DFT results

We ran r2SCAN+rVV10 on atomic H adsorbed on Si(111), with one Cl on each top Si atom (adsorbate surface density 0.87 × 10¹⁸ m⁻²) (remark: at best metastable, as a reacted form is lower in r2SCAN+rVV10; a bond of the surface opens) and found that its adsorption-induced vacuum level shift is -0.01 eV and its absolute net spin population of the adsorbate from Hirshfeld analysis is 0.05 Bohr magnetons.
When C2H2 on amorphous HfO2 with 6.7 OH/nm² (molecular adsorption, coverage 0.84 nm⁻²) is calculated with r2SCAN+rVV10 (remark: one small patch, and a learned potential made the glass), the adsorption-induced vacuum level shift is -0.08 eV.
We ran r2SCAN+rVV10 on C2H2 adsorbed on amorphous Al2O3 with 7.2 OH per nm² (coverage 0.90 per nm², intact) (remark: one small patch, and a learned potential made the glass; the surface is metastable, as it has a lower form; at best metastable, as a reacted form is lower in r2SCAN+rVV10) and found that its adsorption-induced vacuum level shift is -0.13 eV.
We ran r2SCAN+rVV10 on Si2H6 adsorbed on a β-Si3N4(0001) surface terminated with 6.0 NH2 nm⁻² and 6.0 NH nm⁻² (molecular adsorption, coverage 0.67 nm⁻²) and found that its adsorption-induced vacuum level shift is 0.27 eV.
We ran r2SCAN+rVV10 on adsorbed Si2H6 on the Si0.5Ge0.5(100)-2×1 surface with singly H-terminated dimers (one H per dimer atom) (molecular adsorption, coverage 0.82 nm⁻²) (remark: one random arrangement of the alloy) and found that its adsorption-induced vacuum level shift is 0.03 eV.
We ran r2SCAN+rVV10 on Si2H6/α-cristobalite SiO2(101) with 4.9 Si–CH3 nm⁻² (molecular adsorption, coverage 0.61 nm⁻²) and found that its adsorption-induced vacuum level shift is 0.05 eV.
When adsorbed Si2H6 on an isolated S-deficient MoS2 monolayer, one out of every 16 upper-face S atoms being absent (molecular adsorption, coverage 0.72 nm⁻²) is calculated with r2SCAN+rVV10 (remark: at best metastable, as a reacted form is lower in r2SCAN+rVV10), the adsorption-induced vacuum level shift is 0.00 eV.
We ran r2SCAN+rVV10 on C2H2 on the hydroxylated (001) facet of anatase-phase TiO2 carrying 4.7 terminal OH groups per nm² (molecular adsorption, coverage 0.78 nm⁻²) (remark: the real surface's reconstruction is left out) and found that its adsorption-induced vacuum level shift is -0.13 eV.